DFT results

| Formula | Space group | System | Method | Remark | Result |
|---|---|---|---|---|---|
| GaAl$_{5}$P$_{6}$ | Pmm2 | - | DFT-LDA | doubtful: it includes the strain energy of another functional's geometry | formation energy -0.56 eV per atom |
| Mo$_{3}$B | Cmcm | - | DFT (PBE) | - | density of states within about 0.4 eV of the Fermi level 0.657 states/eV per atom |
| TiAl4 | R-3m | (11-20) surface, 5.9 Å film | r2SCAN meta-GGA | doubtful | density of states within about 0.2 eV of the Fermi level 0.626 states/eV per atom |
| Sb$_{4}$S$_{3}$Te$_{3}$ | Cm | v$_\text{S}^{0}$ defect (site 2 of 3), 30-atom cell, from the pure elements | PBE+D3(BJ) | - | formation energy 2.03 eV |
| Cu$_{6}$SeS$_{5}$ | P3m1 | v$_\text{Cu}^{0}$ defect (site 6 of 6), 36-atom cell | DFT (PBE) | - | density of states within about 0.4 eV of the Fermi level 0.407 states/eV per atom |
| HfWC | P3m1 | (11-20) surface, 4.7 Å film | DFT (PBE) | - | mean distance to the nearest neighbour 2.101 Å; distance between the film's outermost nuclei 3.169 Å; shortest distance between two atoms 2.017 Å |
| α-trizinc diphosphide | P4$_{2}$/nmc | H$_\text{i}^{0}$ defect, 40-atom cell | DFT (PBE) | - | largest shift of a host atom 0.749 Å |
| paradamite (HZn$_{2}$AsO$_{5}$) | - | Si$_\text{As}$ defect, 1 in 4 | DFT (PBEsol) | - | substitution energy -2.43 eV |
| MoSSe | Cm | sheet, 2 layers | r2SCAN+D3(BJ) | - | mean distance to the nearest neighbour 2.440 Å; height between the outermost atoms 9.744 Å; mean spacing of the layers 6.393 Å |
| In$_{2}$Ga$_{2}$AlAs$_{5}$ | Cm | As$_\text{i}^{0}$ defect, 30-atom cell, from the pure elements | DFT (PBE) | doubtful | formation energy 2.76 eV |
| manganese monoarsenide (MnAs) | Pnma | (100) face, 10.8 Å film | DFT (PBEsol) | - | surface energy 2.06 J/m² |
| SrSnP | P4/nmm | v$_\text{P}^{0}$ defect, 24-atom cell | r2SCAN meta-GGA | - | largest shift of a host atom 0.287 Å |
| Al5GaN6 | P31m | (10-10) surface, 9.4 Å film | PBE+D3 | - | theoretical smallest direct gap 2.842 eV |
| Mg$_{4}$SSe$_{3}$ (11-20) surface | R3m | 10.3 Å film | HSE06 hybrid DFT | - | electron affinity 2.96 eV |
| Si2CGe | P3m1 | N substituting for C (site 1 of 2), 1 in 8 | DFT (PBEsol) | - | density of states within about 0.4 eV of the Fermi level 0.215 states/eV per atom |
| WTeMo$_{2}$O$_{12}$ | P4 | - | DFT (PBEsol) | - | volume 13.2 Å³ per atom |